Simulation summary

crystal	space group	method	result
Sc₃GeS₂	#182	r2SCAN	crystal density 3.93 g/cc; cohesive energy 5.36 eV atom⁻¹; DOS(E_F) 0.42 per eV per atom
Ba2La3AsSe2S2	I4/mmm	r2SCAN	crystal density 5.42 g/cc; cohesive energy 5.22 eV atom⁻¹; DOS(E_F) 0.342 per eV per atom
Pt₅Cd₂AlSi₇ (platinum cadmium aluminum silicide)	#160	r2SCAN	crystal density 9.29 g/cc; formation energy with respect to competing phases 17 meV/atom; cohesive energy 4.98 eV atom⁻¹; DOS(E_F) 0.26 per eV per atom
GeNb₂Te₂Se₂	#14	r2SCAN+rVV10	crystal density 6.33 g/cc; formation energy with respect to competing phases 23 meV/atom; cohesive energy 4.66 eV atom⁻¹